Simulation summary

[N12-SX] (110) CdPo surface (F-43m), 9.5 Å film: EA = 3.7 eV
[r²SCAN] Sn2SiGe3 (P1), Sb_{Ge} defect (site 3 of 6), 1 in 12: computed electronic gap between occupied and empty levels = 0.000 eV
[r²SCAN] Nb8V2Mo, (100) slab, about 8 Å thick (on the ordered crystal's own axes), with Ta for the outermost V: density of electronic states g(E) within roughly 0.2 eV on either side of the Fermi level = 1.039 states/eV per atom
[r²SCAN+rVV10] tellurantimony (Sb2Te3), Ni_{Sb} defect, 1 in 14: substitution energy = 0.6 eV